DFT results

r2SCAN+rVV10 predicts that BaSc4Ru2Ge [Cmcm, orthorhombic] has a volume of 22.1 Å³ per atom.

r²SCAN predicts that LaPdAsO [R-3m, rhombohedral] has a volume of 19.2 Å³ per atom.

r²SCAN predicts that HfTi2SbN2 [P63/mmc, hexagonal] has a volume of 13.5 Å³ per atom.

r²SCAN gives Cs2B3C15 [P63/mmc, hexagonal] a volume of 15.3 Å³ per atom.

r²SCAN gives Ni11CuIn2AlTe2 [I4mm, tetragonal] a volume of 13.8 Å³ per atom.

r²SCAN predicts that Mo2GaSi3 [P4mm] has a volume of 13.8 Å³ per atom.

r2SCAN+rVV10 gives BaSr4O5 [R-3m, rhombohedral] a volume of 17.6 Å³ per atom.

r²SCAN predicts that CsSc3Th2S6 [P-3m1, trigonal] has a volume of 22.1 Å³ per atom.

r2SCAN+rVV10 predicts that Sr4Ga2O6Te [I4/mmm, tetragonal] has a volume of 16.0 Å³ per atom.

r²SCAN predicts that K4IrO5 [I4, tetragonal] has a volume of 17.4 Å³ per atom.

r²SCAN gives Fe2Ag3B [P21/m] a volume of 13.4 Å³ per atom.

r²SCAN predicts that Ga7AlP8 [F-43m, cubic] has a volume of 20.3 Å³ per atom.